Calculated properties

Compound  Space group  Method  D_calc [g/cm^3]  ⟨d_NN⟩ [Å]  Lattice parameter a [Å]  c [Å]  Mean Rh-site bond distance (CN = 14) [Å]
Co2RhNi2Al5  P4mm  PBEsol  6.625  2.474  2.885  14.25  2.703